ordered PtGe0.5Si0.5 (Pmn21), -3% biaxial strain parallel to (001)
functional: DFT-PBE
mean atomic volume: 15.7 Å³/atom

Sc2AlP3 (P-6m2)
functional: DFT-PBE
mean atomic volume: 18.4 Å³/atom

In2PAs (P-4m2), +1.5% uniaxial strain along [001]
functional: PET-OMAD-S (machine-learned potential)
mean atomic volume: 26.9 Å³/atom

ordered NbWSe2.5Te1.5 (P3m1)
functional: rev-vdW-DF2
mean atomic volume: 23.0 Å³/atom

ZrS2 (zirconium(IV) sulfide) (P42/nmc)
functional: SevenNet-l3i5 (machine-learned potential)
mean atomic volume: 21.4 Å³/atom

NiAgCu (I4mm), pressurized to 3 GPa
functional: rSCAN
mean atomic volume: 12.7 Å³/atom

NaBiS2 (sodium bismuth disulfide) (I41/amd)
functional: PET-OMat-S (machine-learned potential)
mean atomic volume: 24.0 Å³/atom

Ca2SnZrO6 (Fm-3m)
functional: DFT-PBE
mean atomic volume: 13.8 Å³/atom